Calculated properties

* SmRh (space group Pm-3m): r²SCAN average screening contribution to the Rh 3d5/2 shift 0.22 eV
* NdRh3P (space group P4mm, No. 99): r²SCAN average screening contribution to the Rh 3d5/2 shift 0.33 eV